Computed values

## Sc(N(CH3)2)3 adsorbed on Al/Sc-terminated Al3Sc(111) precovered with 5.4 C2H5 per nm², 2.03 nm² cell
rev-vdW-DF2 results
remark: this method missed its lab check on clean surfaces
adsorption energy (negative if bound): -0.95 eV

## C2H6/monoclinic HfO2(001) adsorption system, bare surface, coverage 0.95 per nm², intact
r2SCAN+rVV10 results
remark: the surface is metastable, as it has a lower form
adsorption energy (negative if bound): -0.41 eV

## Rh(CH2CHCH2)(CO)2 adsorbed on Rh(211) precovered with 11.2 H per nm², 1.07 nm² cell
optB88-vdW//rev-vdW-DF2 results
remark: the same calculation in rev-vdW-DF2 missed its lab check on clean surfaces
adsorption energy (negative if bound): -3.12 eV

## AlH2Cl* on Al-terminated NiAl(100)
RPBE//rev-vdW-DF2 results
remark: the same calculation in rev-vdW-DF2 missed its lab check
adsorption energy (negative if bound): -2.20 eV
formation energy (against Al(s), HCl(g) and H2(g)): -2.41 eV

## SiMe3Cl adsorbed on bare 4H-SiC(11-20), coverage 0.93 per nm², intact
RPBE-D3//r2SCAN+rVV10 results
remark: the same calculation in r2SCAN+rVV10 missed its lab check; at best metastable, as a reacted form is lower in r2SCAN+rVV10
adsorption energy (negative if bound): -0.77 eV

## W(NtBu)2(NMe2)2 adsorbed on a free monolayer of WSe2, coverage 0.66 per nm², intact
ωB97M-V//r2SCAN+rVV10 results
remark: not checked against measurements
adsorption energy (negative if bound): -1.01 eV

## W(CO)6 adsorbed on bare InP(110), coverage 0.68 per nm², intact
HSE06-D3//r2SCAN+rVV10 results
remark: the same calculation in r2SCAN+rVV10 missed its lab check
adsorption energy (negative if bound): -0.80 eV

## HCOOH* on F-precovered Ru(0001), 11.8 F nm⁻², 1.02 nm² cell
optB88-vdW//rev-vdW-DF2 results
remark: the same calculation in rev-vdW-DF2 missed its lab check on clean surfaces
adsorption energy (negative if bound): -1.42 eV
change in adsorption energy from the clean surface (positive if weaker): -0.55 eV

## HCOOH adsorbed on hydroxylated bixbyite In2O3(111), with 3.4 bridging OH per nm², coverage 0.56 per nm², intact
HSE06-D3//r2SCAN+rVV10 results
remark: not checked against measurements; at best metastable, as a reacted form is lower in r2SCAN+rVV10
adsorption energy (negative if bound): -1.20 eV

## CoCp2 adsorbed on bare TiN(111), ending in Ti, coverage 1.08 per nm², intact
vdW-DF2 results
remark: the same calculation in r2SCAN+rVV10 missed its lab check; partly dissociated, with a bond stretched by over 18%
adsorption energy (negative if bound): -4.29 eV

## MeOH adsorbed on a free monolayer of MoSe2, coverage 0.66 per nm², intact
r2SCAN+rVV10 results
remark: not checked against measurements
adsorption energy (negative if bound): -0.24 eV

## BF3 adsorbate on a bare hexagonal La2O3(0001) slab, coverage 0.83 per nm², intact
HSE06-D3//r2SCAN+rVV10 results
remark: not checked against measurements
adsorption energy (negative if bound): -2.68 eV

## RuCl2(CO)3 adsorbed on Ru/Si-terminated CsCl-type RuSi(110) precovered with 4.1 I per nm², 0.97 nm² cell
RPBE//rev-vdW-DF2 results
remark: the same calculation in rev-vdW-DF2 missed its lab check on clean surfaces
adsorption energy (negative if bound): -0.30 eV

## C2H4 adsorbed on RuAl(110) exposing both Al and Ru atoms
optB88-vdW//rev-vdW-DF2 results
remark: the same calculation in rev-vdW-DF2 missed its lab check
adsorption energy (negative if bound): -1.26 eV
formation energy (against CH4(g) and H2(g)): 1.06 eV

## PH3 on the fully Ge–H terminated Ge(111) surface, coverage 0.80 per nm², intact
HSE06-D3//r2SCAN+rVV10 results
remark: not checked against measurements
adsorption energy (negative if bound): -0.22 eV

## atomic I coadsorbed with a pre-existing CO adlayer (3.0 nm⁻²) on Si-terminated Mo3Si(110), 1.35 nm² cell
optB88-vdW//rev-vdW-DF2 results
remark: the same calculation in rev-vdW-DF2 missed its lab check on clean surfaces
adsorption energy (negative if bound): -2.62 eV
change in adsorption energy from the clean surface (positive if weaker): -0.07 eV

## PF3* on Si-terminated Mo5Si3(110)
RPBE//rev-vdW-DF2 results
remark: the same calculation in rev-vdW-DF2 missed its lab check
adsorption energy (negative if bound): -0.61 eV
formation energy (against HF(g), PH3(g) and H2(g)): -1.62 eV

## ZrCp(NMe2)3 adsorbed on W(110), with half a layer of O in threefold hollows (2×1), coverage 0.88 per nm², intact
vdW-DF2 results
remark: not checked against measurements; at best metastable, as a reacted form is lower in r2SCAN+rVV10
adsorption energy (negative if bound): -0.45 eV

## Hf(NEtMe)4 adsorbed on α-cristobalite SiO2(101) with 4.9 F per nm², coverage 0.61 per nm², intact
rev-vdW-DF2//r2SCAN+rVV10 results
remark: not checked against measurements
adsorption energy (negative if bound): -0.63 eV

## atomic Cl adsorbed on Si-terminated C54-TiSi2(111) precovered with 10.3 CH3 per nm², 1.36 nm² cell
RPBE//rev-vdW-DF2 results
remark: the same calculation in rev-vdW-DF2 missed its lab check on clean surfaces; the surface itself rearranges; the layer rearranges into a higher form than its reference, and a lower one may exist; an adsorbed state may be short-lived; the layer has a lower arrangement that the search missed; may include a further rebuilding of the surface
adsorption energy (negative if bound): -2.54 eV

## HCOOH adsorbed on the clean GaAs(110) surface, coverage 0.74 per nm², intact
rev-vdW-DF2//r2SCAN+rVV10 results
remark: the same calculation in r2SCAN+rVV10 missed its lab check
adsorption energy (negative if bound): -0.70 eV

## N(CH3)2-precovered (3.6 nm⁻²), Si-terminated CoSi2(111) with adsorbed CoCl2, 1.12 nm² cell
RPBE//rev-vdW-DF2 results
remark: the same calculation in rev-vdW-DF2 missed its lab check on clean surfaces
adsorption energy (negative if bound): -1.62 eV
change in adsorption energy from the clean surface (positive if weaker): 0.75 eV

## H2Se/monoclinic ZrO2(-111) adsorption system, bare surface, coverage 0.75 per nm², intact
ωB97M-V//r2SCAN+rVV10 results
remark: not checked against measurements; at best metastable, as a reacted form is lower in r2SCAN+rVV10
adsorption energy (negative if bound): -0.64 eV

## NH3 on the methylcyclopentadienyl-modified Ir(211) slab (initial MeCp surface density 1.6 per nm²), 1.82 nm² cell
r2SCAN+rVV10//rev-vdW-DF2 results
remark: the same calculation in rev-vdW-DF2 missed its lab check on clean surfaces
adsorption energy (negative if bound): -1.34 eV

## Ta(NMe2)5 adsorbed on fluorinated β-Ga2O3(010), with 2.9 terminal F and 8.7 bridging F per nm², coverage 0.73 per nm², intact
RPBE-D3//r2SCAN+rVV10 results
remark: not checked against measurements; partly dissociated, with a bond stretched by over 18%; the surface is metastable, as it has a lower form; a bond of the surface opens
adsorption energy (negative if bound): -2.17 eV

## W(CO)6 adsorbed on Si(100)-(2×1), with one F on each dimer atom, coverage 0.85 per nm², intact
RPBE-D3//r2SCAN+rVV10 results
remark: not checked against measurements
adsorption energy (negative if bound): -0.47 eV

## PF3-precovered (1.7 nm⁻²), Si-terminated NiSi2(111) with adsorbed Si2Cl6, 1.15 nm² cell
RPBE//rev-vdW-DF2 results
remark: the same calculation in rev-vdW-DF2 missed its lab check on clean surfaces
adsorption energy (negative if bound): 0.27 eV
change in adsorption energy from the clean surface (positive if weaker): -0.10 eV

## CH3 adsorbed on Si-terminated PtSi(011) (axes b < a < c) with 6.3 Cl per nm² adsorbed beforehand, 1.58 nm² cell
r2SCAN+rVV10//rev-vdW-DF2 results
remark: the same calculation in rev-vdW-DF2 missed its lab check on clean surfaces; the surface itself rearranges
adsorption energy (negative if bound): -1.57 eV
change in adsorption energy from the clean surface (positive if weaker): 1.51 eV

## TaCl5 adsorbed on GaN(0001) with NH2 on 3/4 of the top Ga atoms and NH3 on the remaining 1/4, coverage 0.95 per nm², intact
RPBE-D3//r2SCAN+rVV10 results
remark: not checked against measurements; the slab has an unscreened polarization field
adsorption energy (negative if bound): -0.67 eV

## CH3O-precovered (8.6 nm⁻²), Al-terminated Al3Ta(110) with adsorbed AlCl3, 1.4 nm² cell
r2SCAN+rVV10//rev-vdW-DF2 results
remark: the same calculation in rev-vdW-DF2 missed its lab check on clean surfaces; the surface itself rearranges; the layer rearranges into a lower form than its reference; it may split as it lands
adsorption energy (negative if bound): -0.60 eV

## SiH4 on tetragonal WSi2(112), Si-terminated, precovered with CO (9.6 nm⁻²), 1.24 nm² cell
rev-vdW-DF2 results
remark: this method missed its lab check on clean surfaces; the surface itself rearranges; the layer rearranges into a lower form than its reference; the layer has a lower arrangement that the search missed; the search may have missed a lower arrangement of the layer; may include a further rebuilding of the surface; the layer is metastable
adsorption energy (negative if bound): -0.21 eV
change in adsorption energy from the clean surface (positive if weaker): 0.03 eV

## MoOF4* on Si-precovered Mo(110), 10.7 Si nm⁻², 1.12 nm² cell
rev-vdW-DF2 results
remark: this method missed its lab check on clean surfaces
adsorption energy (negative if bound): -0.81 eV